DFT results

HSE gives the (Vac_Ga + As_Ga) complex in ZB gallium arsenide (charge -2, spin 1/2, about Cs symmetry, nucleus: As with 3 Ga at 2.46 Å and 1 As at 2.58 Å, with the most spin) (remark: the isotropic part lacks core polarization; in a test radical the isotropic part was over 25% off the all-electron value) a Fermi contact hyperfine constant of ⁷⁵As of 284 MHz and a ⁷⁵As anisotropic hyperfine constant b (A∥ = a + 2b) of 60.2 MHz.